At the dielectric-dependent r2SCAN hybrid on r2SCAN geometries level, Sn on Si's site at the Si core of the Lomer edge dislocation in SiC [F-43m] (Burgers vector 1/2⟨110⟩, line along ⟨110⟩, glide plane (001), core structure: 5/7 ring, one defect per 12.3 Å of line) (remark: the same calculation in r2SCAN missed its lab check in Si; the crystal between the cell's cores is strongly sheared) shows a binding energy to the dislocation in charge state 0 (positive = attractive) of 1.45 eV.